Simulation summary

one W atom adsorbed on Si(111) with each topmost Si atom capped by a single Cl / GGA-PBEsol (remark: the same calculation in r2SCAN+rVV10 missed its lab check on metal adatoms) / adsorption energy relative to the free atom (negative = bound) -5.518 eV
gas-phase dissociation MoOCl(OMe) → MoCl(OMe) + O / B2GP-PLYP-D3(BJ)//ωB97X-D3(BJ) (remark: not checked against measurements) / dissociation energy at 0 K 6.94 eV
gas-phase reaction BH2Ph → BH + C6H6 / PBE0-D3(BJ) (remark: not checked against measurements) / ΔH$_{rxn}$ at 298 K 401.7 kJ mol⁻¹ / entropy change of the reaction at 298 K and 1 bar 127 J/(mol K)
InGaZnO4 (P2/m), P on O's site, Ga and Zn ordered in rows, charge 0, spin 1/2, on the O site with 2 Ga and 2 Zn at a mean 2.03 Å, about Cs symmetry, nucleus: Ga with 3 O at 1.84 to 1.90 Å and 1 P at 2.21 Å, 2.21 Å from the atom with the most spin, mean of 2 alike / PBEsol on HSE06 geometries (remark: this charge is never the stable one; the isotropic part lacks core polarization) / isotropic hyperfine parameter a(⁶⁹Ga) -58.1 MHz / Ga-69 dipolar hyperfine constant A$_{dip}$ (A∥ = A$_{iso}$ + 2A_dip) -1.09 MHz
the gas-phase ligand exchange RhCl(CO)2 + BH3 → RhH(CO)2 + BH2Cl / ωB97X-D3(BJ) / Rh–Cl bond distance (reacting bond, first reactant) 2.24 angstrom / Mayer bond order of the reacting Rh-Cl bond in the first reactant 0.84 / q$_{Hirshfeld}$(Rh) in the first reactant 0.27 e / r(B-H) for the reacting bond of reactant 2 1.20 angstrom / Mayer's bond order for the reacting boron-hydrogen bond in the second-listed reactant 0.98 / boron partial charge in reactant 2 (Hirshfeld scheme) 0.18 e
rearranged form of amorphous Si3N4 with F and NH, after replacing 3.4 N per nm² by 3 F each, removal of one surface atom as SiF4(g), surface area of 1.16 nm² per cell / RPBE//r2SCAN+rVV10 (remark: not checked against measurements; a rebuilt layer, which a real surface needn't reach; an upper bound; one patch of a glass that a learned potential made) / lowest-energy removal cost among the sites examined, any ligands taken off the surface 2.59 eV
wurtzite Al$_{0.67}$Sc$_{0.33}$N with 8.33% Y on the cation sublattice, 0 GPa, Al$_{28}$Sc$_{16}$Y$_{4}$N$_{48}$ quasirandom supercell, single configuration, one polar domain / LDA (remark: the same calculation in r2SCAN+rVV10 missed its lab check) / piezoelectric coefficient d$_{33}$ 40.2 pm/V / piezoelectric coefficient d$_{31}$ -14.9 pm/V / piezoelectric coefficient d$_{15}$ -3.0 pm/V / d$_{33,f}$ with in-plane substrate clamping, along c 16.65 pm/V
monoclinic ZrO$_{2}$ (P21/c) alloyed with Mg and Mo at 3.12% and 3.12% of the metal sites, respectively, zero stress, one Zr$_{30}$MgMoO$_{64}$ special quasirandom structure (SQS) / r2SCAN+rVV10 (remark: not checked against measurements) / shortest cell edge in the pseudocubic setting 5.117 angstrom / b$_{pc}$ (a$_{pc}$ ≤ b$_{pc}$ ≤ c$_{pc}$) 5.218 angstrom / maximum pseudocubic lattice parameter 5.282 angstrom
Sr-doped tetragonal (P42/nmc) ZrO$_{2}$ with Sr on 6.25% of cation sites and compensating vacancies on 3.12% of O sites, coherent with the (111) plane of the polar phase at 0% biaxial strain, in its own most stable orientation, one SQS supercell (Zr$_{30}$Sr$_{2}$O$_{62}$) / LDA (remark: not checked against measurements) / mean optical dielectric constant 5.43
amorphous In-Ga-Zn oxide (In:Ga:Zn = 10:1:1), In atom (bonded to 6 O; 3.82 Å from the defect) at an O vacancy (charge 0; the missing O was bonded to 4 In; nearest metals In at 1.9 Å, In at 2.1 Å, In at 2.3 Å, In at 2.3 Å and In at 3.4 Å) / HSE06 on r2SCAN geometries (remark: such values missed their lab check, which had only other elements; a learned potential made the glass; the sign means little, as η is near 1) / ¹¹⁵In quadrupolar coupling constant C_Q -211 MHz
gas-phase dissociation SnCl2(OEt) → SnCl2 + OEt / B2GP-PLYP-D3(BJ)//ωB97X-D3(BJ) (remark: not checked against measurements; a structure keeps a stray imaginary mode) / dissociation energy at 0 K 1.31 eV
H_O in a-GaZnO (Ga:Zn = 1:1), site mean / DD-PBE0 (remark: a learned potential made the glass; not checked against measurements; leaves out levels buried in the valence band, so may be too shallow; some of its traps are shallow in r2SCAN, and may ionise in a larger cell) / occupied KS defect level relative to the CBM, charge state -1 -2.72 eV
slab model of the monoclinic ZrO$_{2}$ ($\bar{1}$11) surface (P21/c, free-standing, 2 cation layers), adsorbate-free / HSE06 on r2SCAN+rVV10 geometries (remark: not checked against measurements) / surface energy σ (mean of both faces) 1.02 J/m^2 / total energy relative to the bulk m-phase (P21/c) 703.4 meV per cation / magnitude of the vacuum-level step across the film 0.00 eV
reactant complex of the gas-phase ligand exchange Rh(acac)(cod) + BH3 → RhH(cod) + BH2OC(CH3)(CHC(CH3)(O)), singlet; acac: acetylacetonate, cod: 1,5-cyclooctadiene / PBE0-D3(BJ)//ωB97X-D3(BJ) (remark: not checked against measurements) / relative enthalpy at 298 K (vs. separated reactants) -80.3 kJ mol⁻¹
Ru(0001), with a quarter layer of O in hcp hollows (2×2), surface O atom (bonded to Ru, and to 2 Si of the adsorbate; 1.1 Å above the adsorbate-free surface's top heavy atom) beside reacted Si2H6 (split into 2 × SiH2 (on O and Ru) and 2 × H (on Ru)), coverage 0.99 per nm² / PBEsol ΔSCF on r2SCAN+rVV10 geometries (remark: its lab check passed, but had no case like this; other products may be lower) / O 1s core-level binding energy (CLBE, Fermi-level reference, aligned to one measured peak) 531.23 eV
aqueous cleavage of the Si-H bond of Si(AsH2)(SiH3)(OH)-H (a cluster model of silicon with arsenic) by HF, 3 additional explicit H₂O, etchant at 1 mol L⁻¹, associative reaction path / ωB97M-V/SMD//B3LYP-D4 (remark: this method missed its lab check) / electronic energy ΔE of the prereaction complex referenced to the free reactants -31.3 kJ mol⁻¹ / electronic energy of the first saddle point (Si–F bond making with H transfer) relative to the separated-reactant asymptote 1.6 kJ mol⁻¹ / electronic energy of the intermediate (IM, adduct) relative to the separated-reactant asymptote -14.7 kJ mol⁻¹ / E$_{elec}$ of the Si–H cleavage/H-transfer transition state TS2 relative to the sum of the isolated reactant energies 21.4 kJ mol⁻¹ / ΔE$_{elec}$ of the product complex vs. separated reactants -107.4 kJ mol⁻¹
monoclinic HfO2 (P21/c), S on O's site, on the O site with 3 Hf neighbours at a mean 2.08 Å, net spin 0 μB at charge +2 and 1 μB at charge +1 / HSE06 (remark: it has rearranged away from the named sites; one charge is never the lowest (negative U); such barriers missed their lab check, and real ones can be far lower) / non-radiative electron-capture barrier by Marcus theory, starting from charge state +2 0.08 eV
reaction of adsorbed RhCl(CO)$_{2}$ with adsorbed AlH$_{2}$ to form adsorbed Rh(CO)$_{2}$ and AlH$_{2}$Cl on Rh(111) / rev-vdW-DF2 (remark: this method missed its lab check; a bond is so stretched that an adsorbate may be little more than its pieces; the barrier may be far too high, as the path may not begin at the reactant's lowest pose; only an estimate, as no saddle converged; further bonds break past the saddle) / activation energy relative to the separately adsorbed reactants 0.53 eV
amorphous Al2O3 with 7.2 OH per nm², surface O atom (bonded to 2 H and Al; donating an H bond to O; 0.1 Å below the adsorbate-free surface's top heavy atom) beside reacted MeSO3H (split into CH3O3S (on Al) and H (on O)), coverage 0.90 per nm² / r2SCAN on r2SCAN+rVV10 geometries (remark: one small patch, and a learned potential made the glass; the surface is metastable, as it has a lower form; other products may be lower) / ground-state q$_{Bader}$(O) -1.35 e / Bader atomic charge q(O) in the core-hole final state, hole charge counted -0.98 e
amorphous SiO$_{2}$ film surface with an areal OH density of 4.1/nm², reaction O-H* + Ru(tmm)(CO)3 → O-Ru(CO)3(tmm·H)* (Ru(tmm)(CO)3 = tricarbonyl(trimethylenemethane)ruthenium) at a full inhibitor layer of acetic acid (bound by AcOH + OH* → C2H3O2* + H2O; 3.4 per nm²), less one molecule per cell,, in-plane cell area 1.45 nm², pressure of the gas 10 Pa / transition-state theory on optB88-vdW//r2SCAN+rVV10 (remark: not checked against measurements; one patch of a glass that a learned potential made; the product can fall back, so it assumes a further step that takes 1 s; the slab has a lower form; with estimated vibrations) / lg(r$_{net}$ / s⁻¹) per site, competing pathways excluded, T = 150 °C -7.5 / lg(r$_{net}$ / s⁻¹) per site, competing pathways excluded, T = 250 °C -8.7 / lg(r$_{net}$ / s⁻¹) per site, competing pathways excluded, T = 350 °C -9.6
the gas-phase dissociative ionization e⁻ + SiH(NMe2)2 → Si(NMe2)2 + H⁺ + 2 e⁻ / r2SCAN-D4//ωB97X-D3(BJ) (remark: not checked against measurements) / E$_{th}$ (thermochemical, 0 K) 15.65 eV
gaseous W(CO)5(py), py: pyridine / PBE0-D3(BJ) / electric dipole moment 7.98 D / HOMO level -6.08 eV / theoretical HOMO–LUMO gap 3.92 eV / ZPE correction to the electronic energy 349.5 kJ mol⁻¹ / S° at T = 298 K 555 J/(mol K) / harmonic frequency of the strongest IR band 2043 1/cm
OH adsorbed on H-terminated 4H-SiC(0001), with one H on each top Si atom, coverage 1.02 per nm², reacted: OH2 (with H from the surface, unbound) / rev-vdW-DF2//r2SCAN+rVV10 (remark: not checked against measurements; other products may be lower) / E$_{ads}$ for reactive adsorption from the gas phase (negative if exothermic) -1.65 eV
SiMe3Cl adsorbed on hydroxylated wurtzite ZnO(10-10), with 3.0 terminal OH, 3.0 bridging OH and 3.0 H2O per nm², adsorbed without dissociation, 0.75/nm² / r2SCAN+rVV10 (remark: at best metastable, as a reacted form is lower in r2SCAN+rVV10) / minimum non-bonding separation of adsorbate Cl from surface Zn 3.56 angstrom / maximum change in Si–Cl bond length upon adsorption 0.018 angstrom